Computed values

- CoTaO4 in P2/c: r2SCAN+SOC energy separation of the spin-split valence bands 0.00 meV, valence-band spin-splitting strength αv 0.00 eV Å, spin-orbit-induced spin splitting in the conduction band 0.00 meV, conduction-band spin-splitting coefficient α 0.00 eV Å
- BaCoH6Li in P312: r2SCAN+SOC energy separation of the spin-split valence bands 100 meV, spin-orbit-induced spin splitting in the conduction band 9 meV, conduction-band spin-splitting coefficient α 0.09 eV Å
- Ag2Cl6Rb2Sn in C2/m: r2SCAN+SOC energy separation of the spin-split valence bands 0.00 meV, valence-band spin-splitting strength αv 0.00 eV Å, spin-orbit-induced spin splitting in the conduction band 0.00 meV, conduction-band spin-splitting coefficient α 0.00 eV Å
- Cl3KPd in C2/m: r2SCAN+SOC energy separation of the spin-split valence bands 0.00 meV, valence-band spin-splitting strength αv 0.00 eV Å, spin-orbit-induced spin splitting in the conduction band 0.00 meV, conduction-band spin-splitting coefficient α 0.00 eV Å
- Bi4O7 in P-1: r2SCAN+SOC energy separation of the spin-split valence bands 0.00 meV, valence-band spin-splitting strength αv 0.00 eV Å, spin-orbit-induced spin splitting in the conduction band 0.00 meV, conduction-band spin-splitting coefficient α 0.00 eV Å
- Cs2KCo(CN)6 in P21/c: r2SCAN+SOC energy separation of the spin-split valence bands 0.00 meV, valence-band spin-splitting strength αv 0.00 eV Å, spin-orbit-induced spin splitting in the conduction band 0.00 meV, conduction-band spin-splitting coefficient α 0.00 eV Å
- C38H30S2 in P-1: r2SCAN+SOC energy separation of the spin-split valence bands 0.00 meV, valence-band spin-splitting strength αv 0.00 eV Å, spin-orbit-induced spin splitting in the conduction band 0.00 meV, conduction-band spin-splitting coefficient α 0.00 eV Å
- BeN4WZn2 in Pmn21: r2SCAN+SOC energy separation of the spin-split valence bands 3 meV, spin-orbit-induced spin splitting in the conduction band 0.00 meV
- F11Hg2Ta2 in C2/c: r2SCAN+SOC energy separation of the spin-split valence bands 0.00 meV, valence-band spin-splitting strength αv 0.00 eV Å, spin-orbit-induced spin splitting in the conduction band 0.00 meV, conduction-band spin-splitting coefficient α 0.00 eV Å
- C10H12Cl2N2 in P21/c: r2SCAN+SOC energy separation of the spin-split valence bands 0.00 meV, valence-band spin-splitting strength αv 0.00 eV Å, spin-orbit-induced spin splitting in the conduction band 0.00 meV, conduction-band spin-splitting coefficient α 0.00 eV Å
- BaCa2Te3 in P-3m1: r2SCAN+SOC energy separation of the spin-split valence bands 0.00 meV, valence-band spin-splitting strength αv 0.00 eV Å, spin-orbit-induced spin splitting in the conduction band 0.00 meV, conduction-band spin-splitting coefficient α 0.00 eV Å
- Ba2CaSi4B2O14 in I-42m: r2SCAN+SOC energy separation of the spin-split valence bands 4 meV, spin-orbit-induced spin splitting in the conduction band 0.00 meV
- GeIr2Nb2Si in Pm: r2SCAN+SOC energy separation of the spin-split valence bands 0.00 meV, spin-orbit-induced spin splitting in the conduction band 0.00 meV, conduction-band spin-splitting coefficient α 0.06 eV Å
- F8Na2PbZn in Cmmm: r2SCAN+SOC energy separation of the spin-split valence bands 0.00 meV, valence-band spin-splitting strength αv 0.00 eV Å, spin-orbit-induced spin splitting in the conduction band 0.00 meV, conduction-band spin-splitting coefficient α 0.00 eV Å
- Bi2InS4F in C2/m: r2SCAN+SOC energy separation of the spin-split valence bands 0.00 meV, valence-band spin-splitting strength αv 0.00 eV Å, spin-orbit-induced spin splitting in the conduction band 0.00 meV, conduction-band spin-splitting coefficient α 0.00 eV Å
- ZnIn2Cl8 in C2/m: r2SCAN+SOC energy separation of the spin-split valence bands 0.00 meV, valence-band spin-splitting strength αv 0.00 eV Å, spin-orbit-induced spin splitting in the conduction band 0.00 meV, conduction-band spin-splitting coefficient α 0.00 eV Å
- B2Ba2Mg2O10Te in Cmce: r2SCAN+SOC energy separation of the spin-split valence bands 0.00 meV, valence-band spin-splitting strength αv 0.00 eV Å, spin-orbit-induced spin splitting in the conduction band 0.00 meV, conduction-band spin-splitting coefficient α 0.00 eV Å
- CaF7P in P-1: r2SCAN+SOC energy separation of the spin-split valence bands 0.00 meV, valence-band spin-splitting strength αv 0.00 eV Å, spin-orbit-induced spin splitting in the conduction band 0.00 meV, conduction-band spin-splitting coefficient α 0.00 eV Å
- C14H4O6 in P21/c: r2SCAN+SOC energy separation of the spin-split valence bands 0.00 meV, valence-band spin-splitting strength αv 0.00 eV Å, spin-orbit-induced spin splitting in the conduction band 0.00 meV, conduction-band spin-splitting coefficient α 0.00 eV Å
- C11H17N5O5 in C2: r2SCAN+SOC energy separation of the spin-split valence bands 0.00 meV, spin-orbit-induced spin splitting in the conduction band 0.00 meV
- F4SrZn in I4/mcm: r2SCAN+SOC energy separation of the spin-split valence bands 0.00 meV, valence-band spin-splitting strength αv 0.00 eV Å, spin-orbit-induced spin splitting in the conduction band 0.00 meV, conduction-band spin-splitting coefficient α 0.00 eV Å
- Cl4K3Rb in Pm-3m: r2SCAN+SOC energy separation of the spin-split valence bands 0.00 meV, valence-band spin-splitting strength αv 0.00 eV Å, spin-orbit-induced spin splitting in the conduction band 0.00 meV, conduction-band spin-splitting coefficient α 0.00 eV Å
- O8PdSrV2 in P-3m1: r2SCAN+SOC energy separation of the spin-split valence bands 0.00 meV, valence-band spin-splitting strength αv 0.00 eV Å, spin-orbit-induced spin splitting in the conduction band 0.00 meV, conduction-band spin-splitting coefficient α 0.00 eV Å
- C4H8Cl4N3O2P3 in Cc: r2SCAN+SOC energy separation of the spin-split valence bands 0.00 meV, spin-orbit-induced spin splitting in the conduction band 1 meV